At the r2SCAN level, Mg₂Rh₃P in R3̄m, no. 166 shows an electric field gradient Vzz at P of -4.62 ×10²¹ V/m² and a quadrupole asymmetry parameter for phosphorus of 0.00.
According to r2SCAN, ScCo₂RuB in P4/mmm, no. 123 has a Drude plasma frequency of 2.71 eV, a r.m.s. Fermi speed of 3.05 ×10⁵ m/s, a figure of merit ρ0λ of 23.0 ×10⁻¹⁶ Ω m², a lowest plasma frequency ωp of 2.59 eV, a largest principal value of ωp of 2.94 eV and a ρ0λ along the best axis of 19.7 ×10⁻¹⁶ Ω m².